[r²SCAN] η-Cu₂Ti₄O: absorption cross section per unit volume of a small sphere in water from 400 to 700 nm = 13 μm²/μm³, absorption cross section per unit volume of a small sphere in water from 700 to 1350 nm = 4.6 μm²/μm³
[r²SCAN] antiperovskite SnFe₃N (space group Pm-3m): absorption cross section per unit volume of a small sphere in water from 400 to 700 nm = 14 μm²/μm³, absorption cross section per unit volume of a small sphere in water from 700 to 1350 nm = 4.4 μm²/μm³